In$_2$Se$_3$ monolayer (α-In$_2$Se$_3$ type), at -2% biaxial strain, uniform polarization reversal at fixed lattice, starting with the fourfold metal below and sixfold above, s is the path length over all atoms by r²SCAN+rVV10 (remark: not checked against measurements) -> energy relative to the start at s = 0.4 Å 5.9 meV per 5-atom cell, energy relative to the start at s = 0.76 Å 15.9 meV per 5-atom cell, energy relative to the start at s = 1.15 Å 21.2 meV per 5-atom cell, energy relative to the start at s = 1.59 Å 10.2 meV per 5-atom cell, energy relative to the start at s = 1.98 Å -16.7 meV per 5-atom cell, energy relative to the start at s = 2.5 Å -39.3 meV per 5-atom cell